[r²SCAN+rVV10] amorphous HfO2 with 6.7 OH groups/nm², Al atom (in CH4AlO; bonded to O and C, and to 2 O of the surface) of the adsorbed product of the step O-AlMe2* + H2O → O-AlMe(OH)* + CH4 (earlier: AlMe3 monomer binds at O-H and loses Me as CH4), areal coverage of 0.84 per square nanometer (remark: one small patch, and a learned potential made the glass; the product may have lower forms): interatomic distance between bonded Al and O atoms = 1.84 Å, interatomic distance between bonded Al and C atoms = 1.94 Å, shortest adsorbate–surface Al–O distance = 1.79 Å, longest Al–O bond length to the surface = 1.82 Å, height along the surface normal, measured from the adsorbate-free slab's topmost heavy atom = -0.7 Å
[r²SCAN+rVV10] (0001)-oriented β-Si3N4 with surface concentrations of 6.0 × 10¹⁴ OH/cm² and 6.0 × 10¹⁴ NH/cm², Al atom (bonded to O and 2 C, and to O of the surface) of intact adsorbed AlMe2(OiPr), areal coverage of 0.67 per square nanometer (remark: the surface is metastable, as it has a lower form): interatomic distance between bonded Al and O atoms = 1.82 Å, interatomic distance between bonded Al and C atoms = 1.96 Å, Al(adsorbate)-O(surface) bond distance = 1.91 Å, height along the surface normal, measured from the adsorbate-free slab's topmost heavy atom = 1.7 Å